| crystal | symmetry | case | functional | solution energy of Mn relative to its pure element [eV] | enthalpy of solution of Mn at saturation [eV] | ΔV per Mn atom [Å³] |
|---|---|---|---|---|---|---|
| Ta3B2 | P4/mbm | dilute Mn solute | r²SCAN | 0.55 | 0.64 | -7.0 |
| FeAlSi2 | Cmcm | dilute Mn impurity | r²SCAN | -0.65 | 0.26 | 2.1 |
| AlTiN2 | R-3m | dilute Mn impurity | DFT-LDA | -0.39 | -0.05 | -1.6 |
| ZrTi4N | C2/c | dilute Mn impurity | r²SCAN | 0.00 | 0.24 | -6.6 |